PBE0@PBE gives Al2GaPAs2 in No. 44 (-3% equibiaxial strain in (100)) a calculated band gap of 2.21 eV.

DFT (LDA) predicts that yttrium germanide (YGe2) in No. 191 has a calculated band gap of 0.00 eV. In the lab, YGe2 (Cc (tetragonal), I41/amd) shows a band gap of 0 eV (a metal, no gap).

DFT-HSE06 predicts that CsRb2Au3Sb2 in R-3m (on the lattice of CsK2Au3Sb2) has a calculated band gap of 1.57 eV.

HISS predicts that In2Al3AsBi4 in No. 160 has a calculated band gap of 0.00 eV.

r²SCANh gives CsRbPdSe2 in C2/m (C2/m order with 71% unlike pairs) a calculated band gap of 1.79 eV.

B1WC gives indium aluminum gallium arsenide (In6AlGaAs8) in No. 38 (constrained to the In6AlGaSb8 lattice) a calculated band gap of 0.37 eV.

r²SCAN+D3(BJ) gives lutetium selenide (LuSe5) in No. 63 (under 3 GPa) a calculated band gap of 0.00 eV.

TASK gives SrB2PtO6 in R-3 a calculated band gap of 2.95 eV.

vdW-DF3-opt1 predicts that Sb4SeS2 in R-3m has a calculated band gap of 0.00 eV.

LDA (VWN) gives AlBi2S4I in No. 12 (+1% equibiaxial strain in (001)) a calculated band gap of 1.37 eV.

PBEsol+DMFT gives Mn2MgNP in No. 63 a calculated band gap of 0.00 eV.

WC gives calcium strontium aluminum arsenide (Ca2SrAl2As4) in No. 12 (under +6.75% shear between [001] and [010]) (remark: doubtful: the gap is so narrow that the bands may be crossed or inverted) a calculated band gap of 0.08 eV.